Computed values

Calculations on Sr2LaTa3O11 (Pn-3) with PBE0 yield a formation energy of -3.08 eV per atom.
With r²SCAN, we obtain for Sr2Nb5O9 (P4/mmm) a formation energy of -2.79 eV per atom.
With r²SCAN, we obtain for Ba₂SrOs₃Ir₃B₆ (Cmme, no. 67) a formation energy of -0.45 eV per atom.
With r²SCAN, we obtain for LiSnS (C2/m, no. 12) a formation energy of -0.83 eV per atom.
Calculations on CoRuP2 (Pmn21) with r²SCAN yield a formation energy of -0.56 eV per atom.
Calculations on Hg₂BeTe₃ (Cc, no. 9) with r²SCAN yield a formation energy of -0.27 eV per atom.
Calculations on LaTiSiO4N (Cc) with r2SCAN+rVV10 yield a formation energy of -2.98 eV per atom.
With r²SCAN, we obtain for Y₅CN₄ (I4/mmm, no. 139) a formation energy of -1.56 eV per atom.
Calculations on Ti4CP3 (P-3m1) with r²SCAN yield a formation energy of -1.18 eV per atom.
With r2SCAN+rVV10, we obtain for LiTaIrGa (F4̄3m, no. 216) a formation energy of -0.64 eV per atom.
With r²SCAN, we obtain for Li2Lu2CO2 (R-3m) a formation energy of -1.98 eV per atom.
Calculations on ordered Mg₀.₅Hg₀.₅O (R3̄m, no. 166) with r²SCAN yield a formation energy of -1.69 eV per atom.
Calculations on K₆NaGeVO₈ (P2₁, no. 4) with HSE yield a formation energy of -1.91 eV per atom.
Calculations on Ga₈Sn₃Te₁₇ (P4, no. 75) with r2SCAN+rVV10 yield a formation energy of -0.31 eV per atom.
With r²SCAN, we obtain for LaAgO₂ (P6₃/mmc, no. 194) a formation energy of -2.37 eV per atom.
Calculations on In₃Ga₃TeSe₅Cl₆ (P1, no. 1) with HSE yield a formation energy of -0.92 eV per atom.